DFT results

* C4Ta4W (I4/m): MACE-MPA-0 (machine-learned potential) lowest zone-center optical phonon frequency (negative if imaginary) 62.92 cm⁻¹